Q: What does transition-state theory on rev-vdW-DF2//r²SCAN+rVV10 give for the reaction Mo(NtBu)2(NMe2)2 → Mo(NtBu)2(NMe2)* + NMe2* (Mo(NtBu)2(NMe2)2 = bis(tert-butylimido)bis(dimethylamido)molybdenum) at a full inhibitor layer of aniline (bound by aniline → C6H6N* + ½ H2; 2.0 per nm²) on bare W(110) (1.48 nm² cell, gas at 10 Pa) (remark: not checked against measurements; an unconfirmed saddle; with estimated vibrations)?
A: The log k (base 10, k in s⁻¹) for the surface reaction from the adsorbed state at 250 °C is -1.5.